DFT results

formula & space group & theory & remark & energy relative to the composition-weighted average of CuO and MnO in their P42/mmc forms [meV/atom] \\
\hline
orthorhombic CuMn3O4 & Fmmm & SevenNet-l3i5 (machine-learned potential) & doubtful: the cell and its end members may not have kept one structure & -39.15 \\
tetragonal CuMnO2 & I4122 & PBEsol & doubtful: the cell and its end members may not have kept one structure & -68.88 \\